r²SCAN molecular dynamics run on hydrogen-terminated Si0.5Ge0.5 (100)-(2×1) with singly capped dimer atoms, modified by adding 2.4 × 10¹⁴ cm⁻² of HCl, recoil ejection of GeH2 from the surface, single 6.415 eV recoil event, entire GeH2 fragment knocked perpendicularly away from the surface, initially held by 2 Ge–Si bonds with its Ge atom 3.18 Å lower than the highest atom, lateral cell area 1.22 nm², 0 K finished: upward displacement of the GeH2 after 13.99 fs = 0.55 Å, upward displacement of the GeH2 after 27.19 fs = 1.02 Å, upward displacement of the GeH2 after 44.79 fs = 1.52 Å, upward displacement of the GeH2 after 71.19 fs = 2.02 Å, upward displacement of the GeH2 after 118.8 fs = 2.51 Å, upward displacement of the GeH2 after 176.91 fs = 3 Å